DFT results

Q: What does DFT-r2SCAN give for the KTiO(OH)3(01-12) surface (R-3c, no. 167)?
A: The surface energy is 0.26 J m-2.

Task: estimate the DFT-r2SCAN result for the Ru3IrGaGe3(21-31) surface (R3, no. 146).
Answer: surface energy 1.86 J m-2

Q: What does DFT-r2SCAN give for the CaRh3Ga2(21-30) surface (P6/mmm, no. 191)?
A: The surface energy is 1.62 J m-2.

Task: estimate the DFT-r2SCAN result for the La12IrIn4(110) surface (Im-3m, no. 229).
Answer: surface energy 0.82 J m-2

Task: estimate the DFT-r2SCAN result for the TaAu2(101) surface (Immm, no. 71).
Answer: surface energy 1.22 J m-2

Task: estimate the r2SCAN+rVV10 result for the (110) surface of Tl2CuVSe4 (C2).
Answer: surface energy 0.26 J m-2

Task: estimate the DFT-r2SCAN result for the (011) surface of Ni4B3 (C2221) (no spin).
Answer: surface energy 2.33 J m-2

Q: What does DFT-r2SCAN give for the Ti2TaO2N(120) surface (Amm2, no. 38)?
A: The surface energy is 2.08 J m-2.

Task: estimate the r2SCAN+rVV10 result for the AcCuBi2(112) surface (I4/mmm, no. 139).
Answer: surface energy 0.85 J m-2

Task: estimate the DFT-r2SCAN result for the Na3La(O2)3(100) surface (P1, no. 1) (remark: may be polar).
Answer: surface energy 0.66 J m-2

Task: estimate the DFT-r2SCAN result for the Cu8P2S5(111) surface (Cm, no. 8).
Answer: surface energy 0.32 J m-2

Q: What does DFT-r2SCAN give for the Al2AsP(010) surface (Pmc21, no. 26)?
A: The surface energy is 0.80 J m-2.

Task: estimate the r2SCAN+rVV10 result for the barium manganese arsenide(001) surface (I4/mmm, no. 139) (remark: may be polar).
Answer: surface energy 1.40 J m-2

Q: What does DFT-r2SCAN give for the Zr6Pd2Zn(107) surface (I4/mmm, no. 139)?
A: The surface energy is 1.74 J m-2.

Q: What does DFT-r2SCAN give for the YbTi8O6(102) surface (P2/m, no. 10)?
A: The surface energy is 1.45 J m-2.

Q: What does r2SCAN+rVV10 give for the AgCdZnAlS4(103) surface (I-4, no. 82)?
A: The surface energy is 0.73 J m-2.

Q: What does DFT-r2SCAN give for the TlCuZn14S16(110) surface (I-42m, no. 121)?
A: The surface energy is 0.84 J m-2.

Q: What does DFT-r2SCAN give for the CaSi2S5(100) surface (C2/m, no. 12) (remark: perhaps lowered by a distortion)?
A: The surface energy is 0.27 J m-2.

Task: estimate the DFT-r2SCAN result for the (0001) surface of La3CoSi3I (R3m).
Answer: surface energy 0.38 J m-2

Q: What does r2SCAN+rVV10 give for the tantalum oxytriiodide(101) surface (P21/m, no. 11)?
A: The surface energy is 0.12 J m-2.

Task: estimate the r2SCAN+rVV10 result for the antimony triazide(212) surface (P-1, no. 2).
Answer: surface energy 0.22 J m-2

Task: estimate the DFT-r2SCAN result for the Li3In17N18(130) surface (Cm, no. 8).
Answer: surface energy 1.36 J m-2

Task: estimate the DFT-r2SCAN result for the Ba4Sr4Ca4H5F19(012) surface (C2, no. 5) (remark: may be polar).
Answer: surface energy 0.64 J m-2

Task: estimate the DFT-r2SCAN result for the AcRhGe3(100) surface (Pm-3n, no. 223) (another cut of the same face).
Answer: surface energy 0.78 J m-2

Q: What does r2SCAN+rVV10 give for the LiMgBeInTe4(101) surface (I-4, no. 82)?
A: The surface energy is 0.51 J m-2.

Task: estimate the DFT-r2SCAN result for the CsCuZrS3(110) surface (Cmcm, no. 63).
Answer: surface energy 0.48 J m-2

Task: estimate the DFT-r2SCAN result for the Sc5Hf2Ta3Os10(051) surface (Immm, no. 71).
Answer: surface energy 3.07 J m-2

Q: What does DFT-r2SCAN give for the Li2PdSn(331) surface (F-43m, no. 216)?
A: The surface energy is 0.87 J m-2.

Task: estimate the DFT-PBEsol result for the zinc tantalate(10-1) surface (C2, no. 5).
Answer: surface energy 0.64 J m-2

Q: What does DFT-r2SCAN give for the (2-1-13) surface of Ba2NdSbO6 (R-3)?
A: The surface energy is 1.34 J m-2.

Task: estimate the DFT-r2SCAN result for the Zn23PdO24(201) surface (C2/m, no. 12).
Answer: surface energy 0.89 J m-2

Q: What does r2SCAN+U+rVV10 give for the (001) surface of MgFe2O4 (R-3m)?
A: The surface energy is 0.40 J m-2.